Calculated properties

- La5Ir3In2 (I213): r2SCAN meta-GGA bulk modulus 71 GPa
- SrZn(SO4)2 (R-3): r2SCAN meta-GGA bulk modulus 68 GPa
- monoclinic Ga₂Ge₂O₇ (C2/m): r2SCAN meta-GGA bulk modulus 175 GPa
- orthorhombic Mg₅Tl₂ (Ibam): r2SCAN meta-GGA bulk modulus 43 GPa